Relaxed structures from a DFT study of these cases:
- an inhibitor layer of butanethiol (bound by BuSH → C4H9S* + ½ H2) on bare Ir(111)
- a full inhibitor layer of butanethiol (bound by BuSH → C4H9S* + ½ H2) on bare Ir(111)

They can include metastable forms and reference structures, such as a clean host or a free molecule. Learned potentials proposed many of the starting structures, and made any amorphous part.

A slab (Ir100), relaxed in r2SCAN+rVV10 with the first 50 atoms held:
100
Lattice="13.5546 0 0 -6.7773 11.7386 0 0 0 27.5" pbc="T T F"
Ir 0 1.565 6
Ir 2.711 1.565 6
Ir 5.422 1.565 6
Ir 8.133 1.565 6
Ir 10.844 1.565 6
Ir -1.355 3.913 6
Ir 1.356 3.913 6
Ir 4.066 3.913 6
Ir 6.777 3.913 6
Ir 9.488 3.913 6
Ir -2.711 6.261 6
Ir 0 6.261 6
Ir 2.711 6.261 6
Ir 5.422 6.261 6
Ir 8.133 6.261 6
Ir -4.066 8.608 6
Ir -1.355 8.608 6
Ir 1.356 8.608 6
Ir 4.066 8.608 6
Ir 6.777 8.608 6
Ir -5.422 10.956 6
Ir -2.711 10.956 6
Ir 0 10.956 6
Ir 2.711 10.956 6
Ir 5.422 10.956 6
Ir 1.355 0.783 8.213
Ir 4.066 0.783 8.213
Ir 6.777 0.783 8.213
Ir 9.488 0.783 8.213
Ir 12.199 0.783 8.213
Ir 0 3.13 8.213
Ir 2.711 3.13 8.213
Ir 5.422 3.13 8.213
Ir 8.133 3.13 8.213
Ir 10.844 3.13 8.213
Ir -1.356 5.478 8.213
Ir 1.355 5.478 8.213
Ir 4.066 5.478 8.213
Ir 6.777 5.478 8.213
Ir 9.488 5.478 8.213
Ir -2.711 7.826 8.213
Ir 0 7.826 8.213
Ir 2.711 7.826 8.213
Ir 5.422 7.826 8.213
Ir 8.133 7.826 8.213
Ir -4.066 10.174 8.213
Ir -1.355 10.174 8.213
Ir 1.355 10.174 8.213
Ir 4.066 10.174 8.213
Ir 6.777 10.174 8.213
Ir -0.001 0 10.394
Ir 2.71 0.001 10.394
Ir 5.421 0 10.394
Ir 8.132 0.001 10.394
Ir 10.843 0.001 10.394
Ir -1.357 2.348 10.394
Ir 1.354 2.348 10.394
Ir 4.066 2.348 10.394
Ir 6.776 2.348 10.394
Ir 9.487 2.348 10.394
Ir -2.712 4.696 10.394
Ir -0.001 4.696 10.394
Ir 2.71 4.696 10.394
Ir 5.421 4.696 10.394
Ir 8.132 4.696 10.394
Ir -4.067 7.043 10.394
Ir -1.356 7.044 10.394
Ir 1.354 7.044 10.394
Ir 4.065 7.044 10.394
Ir 6.776 7.044 10.394
Ir -5.423 9.391 10.394
Ir -2.712 9.391 10.394
Ir -0.001 9.391 10.394
Ir 2.71 9.392 10.394
Ir 5.421 9.392 10.394
Ir 0.002 1.564 12.568
Ir 2.713 1.564 12.568
Ir 5.424 1.564 12.568
Ir 8.134 1.564 12.569
Ir 10.846 1.564 12.568
Ir -1.354 3.911 12.568
Ir 1.358 3.912 12.568
Ir 4.068 3.912 12.568
Ir 6.779 3.911 12.568
Ir 9.49 3.911 12.567
Ir -2.708 6.26 12.568
Ir 0.002 6.26 12.568
Ir 2.713 6.258 12.568
Ir 5.424 6.26 12.568
Ir 8.135 6.26 12.568
Ir -4.065 8.607 12.568
Ir -1.354 8.606 12.568
Ir 1.358 8.608 12.568
Ir 4.068 8.607 12.568
Ir 6.78 8.606 12.568
Ir -5.419 10.955 12.568
Ir -2.71 10.955 12.568
Ir 0.002 10.955 12.567
Ir 2.713 10.954 12.569
Ir 5.424 10.955 12.568
